Calculated properties

Pt$_2$Sr$_3$Ba (No. 164); r2SCAN; calculated density: 5.34 g/cm3; signed distance to the hull of all other phases (positive above): 34 meV/atom; cohesive energy per atom: 3.81 eV per atom; density of states at the Fermi level: 0.34 per eV per atom
SnPo (No. 166); r2SCAN+rVV10; calculated density: 7.65 g/cm3; signed distance to the hull of all other phases (positive above): 5 meV/atom; cohesive energy per atom: 3.11 eV per atom; density of states at the Fermi level: 0.07 per eV per atom
LaLiS$_2$ (No. 166); r2SCAN+rVV10; calculated density: 3.81 g/cm3; signed distance to the hull of all other phases (positive above): 68 meV/atom; cohesive energy per atom: 5.09 eV per atom
ReLiO$_4$ (No. 216); r2SCAN; calculated density: 2.84 g/cm3; signed distance to the hull of all other phases (positive above): 21 meV/atom; cohesive energy per atom: 5.39 eV per atom; vs experiment: ReLiO4 (phase not stated): density = 4.61 g/cm³
BiTeI (No. 156); r2SCAN+rVV10; calculated density: 6.68 g/cm3; signed distance to the hull of all other phases (positive above): -31 meV/atom; cohesive energy per atom: 2.58 eV per atom; vs experiment: density = 6.91 g/cm³
Ti$_6$Si$_2$B (No. 189); r2SCAN; calculated density: 4.48 g/cm3; signed distance to the hull of all other phases (positive above): -20 meV/atom; cohesive energy per atom: 5.54 eV per atom; density of states at the Fermi level: 0.52 per eV per atom
Re$_2$Bi$_4$O$_{13}$ (No. 7); r2SCAN+rVV10; calculated density: 7.59 g/cm3; signed distance to the hull of all other phases (positive above): 18 meV/atom; cohesive energy per atom: 4.89 eV per atom
CaMg2Sb2 (P-3m1); r2SCAN; calculated density: 3.87 g/cm3; signed distance to the hull of all other phases (positive above): -98 meV/atom; cohesive energy per atom: 3.01 eV per atom; vs experiment: density = 3.95 g/cm³ (Al2CaSi2 type, direct density measurement)